formula; symmetry; method; heat of formation [eV/atom]
Ag3InI6; #4; r2SCAN+rVV10; -0.38
Hf3ZrN4; Pm-3m; r2SCAN; -1.89
NiFeGaO4; #91; r2SCAN; -1.69
La24MnTi7O48; #8; HSE06; -3.39
Y15Ag16SbSe32; P1; PBEsol; -1.15
NaMo6Se8; #148; LDA; -0.64
CrZr8Si7O32; I-4; PBE0; -3.15
Zn3BeS4; #215; r2SCAN+rVV10; -1.02